DFT results

| crystal | symmetry | functional | remark | formation energy from the elements [eV atom⁻¹] |
|---|---|---|---|---|
| Sn2GeSi5 | Pmm2 | LAK | doubtful: it includes the strain energy of another functional's geometry | 0.13 |
| Zn3S2Te | Imm2 | PBEsol | - | -0.65 |